DFT results

GaAs (gallium(III) arsenide), tantalum in an interstitial position (Ta(i)), net spin 2 μB at charge +1 and 1 μB at charge 0 by DFT (r2SCAN) (remark: one charge would lose its carrier to a band; this method missed its lab check) → charge-state transition level (1+/0) referenced to the VBM 1.02 eV, charge-state transition level (1+/0) under the CBM -0.07 eV
Si dangling bond (backed by three C) with N in place of the Si near the interface of nitrided SiO2 on the polar faces of 4H-SiC, 0.7 Å into the 4H-SiC from interface 1, the Si face, (0001), of 4H-SiC against nitrided SiO2 by hybrid DFT (HSE06) (remark: one site in one model; shallow levels aren't counted) → stable charge state in the p-type limit (EF at the top of the 4H-SiC valence band) 1 e, equilibrium charge state at EF = EC in 4H-SiC 0.00 e
4H-silicon carbide, boron–magnesium defect pair (B(Si)–Mg(Si)), in its lowest form at each charge by DFT (r2SCAN) (remark: the spin is unsure; not checked against measurements) → relaxation volume in charge state -1 with the Fermi level at the valence band maximum 0.9 Å^3, relaxation volume for q = -1, EF at the CBM 0.6 Å^3, slope of defect formation energy vs. (001) biaxial tensile strain, charge state -1, Fermi level at VBM 45 meV/%, strain sensitivity of the defect formation energy under [100] uniaxial tensile stress, signed minimum over orientations (q = -1, Fermi level at VBM) 6 meV/%, max. dE_f/dε over orientations (uniaxial stress ∥ [100], tensile ε > 0, q = -1, EF = E_VBM) 41 meV/%
the aqueous cleavage of the Si-N bond of SiCl(OH)2-NHSiH3 (a cluster model of nitride with leftover Cl) by HO2⁻ (keeping its O-O bond), 3 further explicit waters, etchant at 1 mol/L, associative path by ωB97M-V/SMD//B3LYP-D4 (remark: this method missed its lab check; ωB97M-V's Si-N barriers are far below those from measured etch rates) → gas-phase electronic contribution to ΔG‡ at 25 °C 94.8 kJ/mol, implicit solvation contribution to the free energy barrier at 25 °C -24.9 kJ/mol, zero-point energy contribution to the Gibbs free energy of activation at 25 °C -10.2 kJ/mol, thermal enthalpy part of the Gibbs energy barrier at 25 °C -4.5 kJ/mol, −TΔ‡S (25 °C) 9.3 kJ/mol
amorphous InGaO_x (In/Ga = 1/1), Ga atom (bonded to 5 O; 3.99 Å from the defect) at an O vacancy (charge 0; the missing O was bonded to 3 In and 1 Ga; nearest metals In at 1.7 Å, In at 2.0 Å, In at 2.4 Å, Ga at 2.4 Å and Ga at 3.4 Å) by HSE06 on r2SCAN geometries (remark: such values missed their lab check; a learned potential made the glass) → C_Q(⁷¹Ga) -16.4 MHz
amorphous In-Zn oxide (In:Zn = 5:1), O atom (bonded to 3 In and 1 Zn; 3.36 Å from the defect) at interstitial H (charge +1; as a hydroxyl; nearest metals In at 2.5 Å, In at 2.6 Å, In at 2.7 Å, In at 2.8 Å and Zn at 2.9 Å) by DFT (r2SCAN) (remark: not checked against measurements; a learned potential made the glass; without the cell's charged background, about 0.2 eV higher per unit of positive charge; with the core hole its sign may differ) → initial-state O 1s core-level shift (CLS) from the mean O binding energy in the defect-free film -0.27 eV, initial-state contribution to the O 1s binding energy shift, referenced to the same atom with no defect present -0.09 eV
a 4-layer stack of WS2 in AbA CaC AbA BcB stacking, sites lettered from the bottom, anions in capitals by rev-vdW-DF2 (remark: not checked against measurements; this method probably binds layers somewhat too strongly) → interlayer binding energy per unit area per interface 22.50 meV Å⁻²
S at a Σ = 13 (31-40)[0001] symmetric tilt GB in hexagonal close-packed Ru, most stable interstitial site, one solute atom per 0.83 nm² by DFT (r2SCAN) (remark: this method missed its lab check) → dopant or impurity segregation energy, bulk Ru substitutional site as zero (negative if trapped) -1.97 eV
F-substituted Cl:Si(100)-(2×1) (0.8 F/nm² replacing Cl, originally one Cl per dimer atom), recoil ejection of SiF from the surface, kick along the outward normal to the group SiF as a whole, which has 3 Si-Si bonds to the surface and whose Si lies 1.95 Å below the highest atom, 1.18 nm² cell at 0 K, one trajectory after a recoil of 8.288 eV by r2SCAN molecular dynamics → net rise of the SiF over the first 105.31 fs 3.54 Å, net rise of the SiF over the first 128.18 fs 4.01 Å
Au(100) surface carrying 3.0 adsorbed fluorine atoms per nm², with no termination before adsorption, 1.34 nm² cell by r2SCAN+rVV10 (remark: this method missed its lab check on level shifts) → Φ 6.15 eV, work function change relative to the unmodified surface 1.03 eV
amorphous InZnO_x (In/Zn = 1/5), O atom (bonded to 1 In and 3 Zn at 1.95 to 2.26 Å), defect-free, quenched sample 6 by r2SCAN with semicore states (remark: such values missed their lab check; a learned potential made the glass) → ¹⁷O quadrupolar coupling constant C_Q -1.76 MHz
amorphous GaZnO_x (Ga/Zn = 5/1), O atom (neighbours Ga at 1.87 Å (which has 4 O), Ga at 1.87 Å (4 O), Zn at 1.97 Å (4 O); 2.53 Å from the defect) at an O vacancy (charge 0; the missing O was bonded to 2 Ga and 1 Zn; nearest metals Ga at 1.4 Å, Ga at 1.6 Å, Zn at 2.3 Å, Ga at 2.8 Å and Ga at 3.2 Å), 1 eV broadening, energy scale calibrated to ZnO's measured peak by r2SCAN with half a core hole (remark: not checked against measurements; a learned potential made the glass) → peak absorption cross section at the oxygen K edge (1st peak out of 3) 1.40 Mb, O K-edge absorption cross section at the 2nd of 3 peaks 0.66 Mb, O K-edge XANES peak cross-section (peak 3 of 3) 0.41 Mb